DFT results

transition-state theory on r²SCAN+rVV10 (no better than guessing on published processes) gives the initial uptake of MoCl5 after the inhibitor hexafluoroacetylacetone (enol) (100 Pa; a full layer wherever it stays) on bare W(110) versus amorphous Si3N4 with 4.3 NH2 and 4.3 NH per nm² (precursor at 10 Pa) (remark: this method missed its lab check on sticking probabilities; first steps on ideal surfaces, not a film's selectivity; one patch of a glass that a learned potential made; the slab has a lower form; this approach missed its lab check on selectivity; uptake on Si3N4 is rough; uptake on W(110) may be too high) a log10 of the ratio of the uptake rate on W(110) to that on Si3N4 at 250 °C of 11.2 and a log10 of the ratio of the uptake rate on W(110) to that on Si3N4 at 400 °C of 9.9.